Calculations on orthorhombic Zr2Ta2SiGe (space group No. 74) ((001) plane strained biaxially by +1%) with r²SCAN yield a volume per atom of 19 A^3/atom.
With WC, we obtain for rhombohedral Rb3Sc2AlSb3H3 (space group No. 146) a volume per atom of 29 A^3/atom.
With r²SCAN-L, we obtain for orthorhombic TaNbPt3 (space group No. 63) a volume per atom of 16 A^3/atom.
Calculations on monoclinic AlBiSe (space group No. 11) (ε_[010] = -2.4%, uniaxial) with HSE06+D3(BJ) yield a volume per atom of 27 A^3/atom.